Computed values

rev-vdW-DF2 run on β-Si3N4(0001) functionalized with NH2 at 6.0/nm² and NH at 6.0/nm², band of the rock of NH2 bonded to Si (the highest in wavenumber of 3 such; one mode per cell) at the reacting site after the step N-H* + Hf(NEtMe)4 → N-Hf(NEtMe)3* + HNEtMe, 1.5 nm² supercell (remark: such values missed their lab check in r2SCAN+rVV10; the product may have lower forms) finished: ω_harm = 907 cm-1
r2SCAN+rVV10 run on α-cristobalite SiO2(101) with 4.9 single silanols per nm², band of the Si-O stretch of OH bonded to Si (mixed with the motion of the slab's own bonds; bend of OH bonded to Si; one mode per cell) at the reacting site before the step O-HfCl3* + NH3 → O-HfCl2(NH2)* + HCl (earlier: HfCl4 binds at O-H and loses Cl as HCl), 1.6 nm² cell (remark: such values missed their lab check in r2SCAN+rVV10) finished: ω_harm = 967 cm-1, harmonic frequency with H replaced by D = 944 cm-1
r2SCAN+rVV10 run on Si(100)-(2×1), with one OH and one H on each dimer, and every OH on the same side of the row, band of the bend of SiH bonded to three Si (4 modes per cell) at the reacting site before the step O-H* + MoO2Cl2 → O-MoO2Cl* + HCl, 1.2 nm² cell finished: intensity-weighted average harmonic wavenumber = 616 cm-1, harmonic frequency with H replaced by D = 454 cm-1
HSE06 at r2SCAN's lattice run on α-Al2O3 (space group R-3c), C on Al's site next to interstitial O, charge +2, C1 symmetry, local vibrational mode: the 3rd highest of 5, shared by the defect's O and C (remark: its lab check passed, but had no case like this) finished: harmonic vibrational wavenumber = 1134 cm-1
DFT (PBEsol) run on (001) facet of monoclinic HfO2 hydroxylated to 7.6 bridging OH sites per nm², band of the rock of CH3 bonded to Si (the highest in wavenumber of 3 such; 3 modes per cell) at the reacting site after the step O-H* + SiMe3(NMe2) → O-SiMe3* + HNMe2, 1.1 nm² supercell (remark: such values missed their lab check in r2SCAN+rVV10; the product may have lower forms) finished: intensity-weighted average harmonic wavenumber = 825 cm-1